First-principles data

Calculations on β-Sn3N4 (P63/m) with DFT-r2SCAN yield a formation energy per atom of 0.2 eV atom⁻¹.

With DFT-r2SCAN, we obtain for TaNb2N3 (R32) a formation energy per atom of -1.3 eV atom⁻¹.

With DFT-PBEsol, we obtain for SnSi2Ge3 (I-4m2) a formation energy per atom of 0.1 eV atom⁻¹.

With DFT-PBEsol, we obtain for K4HgP2 (R-3m) a formation energy per atom of -0.4 eV atom⁻¹.

With vdW-DF-C09, we obtain for SnGeBi4Te8 (C2/m) (remark: doubtful: it includes the strain energy of another functional's geometry) a formation energy per atom of -0.2 eV atom⁻¹.

With SevenNet-l3i5+D3(BJ) (machine-learned potential), we obtain for SnSiO4 (C2221) a formation energy per atom of -2.1 eV atom⁻¹.

Calculations on ScInGa4Al2N8 (I-4m2) with rev-vdW-DF2 (remark: doubtful: it includes the strain energy of another functional's geometry) yield a formation energy per atom of -0.8 eV atom⁻¹.

Calculations on a two-dimensional (2D) nanosheet of PdNb2Se3S3 with PW91 (remark: doubtful: it includes the strain energy of another functional's geometry) yield a formation energy per atom of -0.8 eV atom⁻¹.

Calculations on Na4Ta3NbO12 (Im-3m) with SevenNet-0 (machine-learned potential) yield a formation energy per atom of -2.6 eV atom⁻¹.

Calculations on HfZrSn2O8 (I-4) with DFT-PBE yield a formation energy per atom of -2.5 eV atom⁻¹.

Calculations on Y2Si3N4O3 (P-421m) with WC yield a formation energy per atom of -2.3 eV atom⁻¹.

Calculations on Mg3SeTe2 (P63mc) with DFT-PBE yield a formation energy per atom of -1.0 eV atom⁻¹.

Calculations on Si2Ge (Pm) with DFT-PBEsol yield a formation energy per atom of 0.3 eV atom⁻¹.

Calculations on a two-dimensional (2D) nanosheet of Pt3Se5S (R3) (1 layer thick) with DFT (LDA) (remark: doubtful: it includes the strain energy of another functional's geometry) yield a formation energy per atom of -0.3 eV atom⁻¹.

Calculations on alpha-SnO (P4/nmm) with DFT-r2SCAN (remark: doubtful: it includes the strain energy of another functional's geometry) yield a formation energy per atom of -1.4 eV atom⁻¹. When SnO (P4/nmm) is measured, the formation enthalpy is -286 kJ/mol (tetragonal).

With DFT-PBEsol, we obtain for HfTaNbC3 (I4mm) (remark: doubtful: it includes the strain energy of another functional's geometry) a formation energy per atom of -0.8 eV atom⁻¹.